Calculated properties

According to r2SCAN, BaAg<sub>2</sub>Si<sub>2</sub> [I4/mmm] has a wavenumber of the lowest-lying optical phonon at the Brillouin zone centre (negative if imaginary) of 64.62 1/cm.
According to r2SCAN+D3(BJ), ordered SbSeBr<sub>0.25</sub>Cl<sub>0.75</sub> [P3m1] (-3.6% uniaxial deformation along [1-100]) has a wavenumber of the lowest-lying optical phonon at the Brillouin zone centre (negative if imaginary) of 12.32 1/cm.
At the PET-OMat-S (machine-learned potential) level, YNi<sub>2</sub>GeP [I4mm] shows a wavenumber of the lowest-lying optical phonon at the Brillouin zone centre (negative if imaginary) of 94.94 1/cm.
At the PET-MAD-S 1.6+D3(BJ) (machine-learned potential) level, ordered Cs<sub>0.5</sub>Rb<sub>0.5</sub>CdP [P4mm] ((001) in-plane biaxial strain of +1.6%) shows a wavenumber of the lowest-lying optical phonon at the Brillouin zone centre (negative if imaginary) of 64.90 1/cm.
According to PBEsol, RbTaSCl4 [C2] (+2% biaxial strain in the (010) plane, other dimensions held) has a wavenumber of the lowest-lying optical phonon at the Brillouin zone centre (negative if imaginary) of 22.63 1/cm, a mean clamped-ion dielectric constant of 3.619 and a polarization-averaged long-wavelength refractive index of 1.902.
At the PBEsol level, ordered Si<sub>0.5</sub>Ge<sub>0.5</sub>O<sub>2</sub> [Cc] ((001) in-plane biaxial strain of +1.6%) shows a wavenumber of the lowest-lying optical phonon at the Brillouin zone centre (negative if imaginary) of 33.28 1/cm, a mean clamped-ion dielectric constant of 2.455 and a polarization-averaged long-wavelength refractive index of 1.567.
According to HSE06, TaCr<sub>2</sub>Mn [F-43m] ((111) in-plane biaxial strain of +2.4%, no out-of-plane cell relaxation) has a wavenumber of the lowest-lying optical phonon at the Brillouin zone centre (negative if imaginary) of 175.7 1/cm.
At the MACE-MPA-0 (machine-learned potential) level, SrBi<sub>2</sub>Ga<sub>2</sub>O<sub>7</sub> [R32] shows a wavenumber of the lowest-lying optical phonon at the Brillouin zone centre (negative if imaginary) of -93.58 1/cm.
According to HSE06, MgMnCo2 [P4/mmm] (-2.25% biaxial strain in the (001) plane, other dimensions held) (remark: doubtful: it relaxed to a cell whose proportions differ from the given one's by over 8%) has a wavenumber of the lowest-lying optical phonon at the Brillouin zone centre (negative if imaginary) of 125.8 1/cm.
At the PBEsol level, Rb<sub>2</sub>ZnI<sub>3</sub>Cl [Immm] shows a wavenumber of the lowest-lying optical phonon at the Brillouin zone centre (negative if imaginary) of -47.31 1/cm, a mean clamped-ion dielectric constant of 3.962 and a polarization-averaged long-wavelength refractive index of 1.990.
At the r2SCAN level, ordered CaAuSb<sub>0.75</sub>As<sub>0.25</sub> [Imm2] shows a wavenumber of the lowest-lying optical phonon at the Brillouin zone centre (negative if imaginary) of -36.38 1/cm.
According to GFN1-xTB (tight binding), ZnCu<sub>7</sub> [Fm-3m] has a wavenumber of the lowest-lying optical phonon at the Brillouin zone centre (negative if imaginary) of 38.69 1/cm.
At the HISS level, RbAu<sub>2</sub>PSe<sub>4</sub> [I222] (at 1.5 GPa) shows a wavenumber of the lowest-lying optical phonon at the Brillouin zone centre (negative if imaginary) of 18.57 1/cm.
According to PBEsol, BaHfP2O8 [C2/m] (-1.5% uniaxial strain along [001]) has a wavenumber of the lowest-lying optical phonon at the Brillouin zone centre (negative if imaginary) of 31.30 1/cm, a mean clamped-ion dielectric constant of 3.049 and a polarization-averaged long-wavelength refractive index of 1.746.
According to GFN1-xTB (tight binding), In<sub>3</sub>Al<sub>3</sub>NP<sub>5</sub> [P3m1] (at 3 GPa) has a wavenumber of the lowest-lying optical phonon at the Brillouin zone centre (negative if imaginary) of 26.10 1/cm.
At the PBEsol level, KAgSe [P4/nmm] (+5.4% shear, axes [001] and [110]) shows a wavenumber of the lowest-lying optical phonon at the Brillouin zone centre (negative if imaginary) of 43.09 1/cm.
According to PBEsol, Cs<sub>2</sub>PdH<sub>2</sub> [I4/mmm] has a wavenumber of the lowest-lying optical phonon at the Brillouin zone centre (negative if imaginary) of 27.10 1/cm, a mean clamped-ion dielectric constant of 5.303 and a polarization-averaged long-wavelength refractive index of 2.303.
At the PBEsol level, Ba<sub>2</sub>AgMg [Amm2] shows a wavenumber of the lowest-lying optical phonon at the Brillouin zone centre (negative if imaginary) of 51.62 1/cm.
According to SevenNet-0 (machine-learned potential), ZrAg5Ga [P4/mmm] has a wavenumber of the lowest-lying optical phonon at the Brillouin zone centre (negative if imaginary) of 67.18 1/cm.
According to r2SCAN, ordered In<sub>0.75</sub>Ga<sub>0.25</sub>P<sub>0.75</sub>As<sub>0.25</sub> [Cm] has a wavenumber of the lowest-lying optical phonon at the Brillouin zone centre (negative if imaginary) of 51.28 1/cm.
According to r2SCAN, ordered Ba<sub>0.5</sub>Ca<sub>0.5</sub>InAlTe<sub>4</sub> [P422] ((001) in-plane biaxial strain of -3%, no out-of-plane cell relaxation) has a wavenumber of the lowest-lying optical phonon at the Brillouin zone centre (negative if imaginary) of 41.57 1/cm, a mean clamped-ion dielectric constant of 7.789 and a polarization-averaged long-wavelength refractive index of 2.791.
At the rVV10 level, Ni<sub>5</sub>SbTe<sub>2</sub> [I4/mmm] (at 4 GPa) shows a wavenumber of the lowest-lying optical phonon at the Brillouin zone centre (negative if imaginary) of 70.35 1/cm.
According to PET-MAD-S 1.6 (machine-learned potential), ZrSnSe<sub>2</sub>Te<sub>2</sub> [C2/m] has a wavenumber of the lowest-lying optical phonon at the Brillouin zone centre (negative if imaginary) of 38.34 1/cm.
According to r2SCAN, ordered In<sub>0.25</sub>Ga<sub>0.75</sub>P [Amm2] has a wavenumber of the lowest-lying optical phonon at the Brillouin zone centre (negative if imaginary) of 63.80 1/cm, an isotropic average of the lattice thermal conductivity tensor at 300 K of 48.84 W/m·K and a Tr(κ<sub>L</sub>)/3 at 300 K with zero isotopic mass variance of 50.69 W/m·K.